| compound | symmetry | method | result |
|---|---|---|---|
| monoclinic TiTaMo | C2/m, no. 12 | r2SCAN | K<sub>0</sub> 190 GPa |
| monoclinic KCrO<sub>3</sub>(IO<sub>3</sub>) | P2<sub>1</sub>/c, no. 14 | r2SCAN+rVV10 | O 2p orbital occupancy per atom 4.8; mean energy of the filled oxygen 2p states measured from the valence band edge -1.98 eV |
| orthorhombic ordered Ta<sub>0.5</sub>Nb<sub>0.5</sub>Mo<sub>3</sub> | Amm2, no. 38 | r2SCAN | density of states at the Fermi level with spin-orbit coupling 0.41 per eV per atom |
| trigonal CrTeS | P3m1, no. 156 | r2SCAN+rVV10 | ħω_p (intraband, unscreened) 3.91 eV; smallest principal Drude plasma energy ħω_p 1.46 eV; lowest plasmon energy ħω_pl 19.55 eV; threshold photon energy ħω_ib for interband absorption 0.31 eV; solar absorptivity of the opaque material 56 %; T<sub>vis</sub> of a 10 nm film 40 % |